DFT results

monoclinic HfNb₆Mo₂(201) slab (space group C2/m) / DFT-r2SCAN / specific surface energy 2.51 J/m²
ZrCuSiAs-type LaMnAsO / DFT-r2SCAN / volume 19.2 Å³ per atom